First-principles data

formula, symmetry, functional, calculated band gap E_g [eV], measured
orthorhombic Sr2Si5N8, Pmn2_1, DD-r2SCANH with spin-orbit coupling, 5.35, "optical gap 4.4 eV (approximate, reflection spectrum)"
rhombohedral Ce6WO12, R-3, HSE06, 1.10, -
monoclinic GaAl2Te3, C2/m, r2SCAN, 1.81, -
chalcopyrite CdSnP2, I-42d, r2SCANh, 1.28, "band gap 1.23 eV (77 K, direct, A transition, photoluminescence)"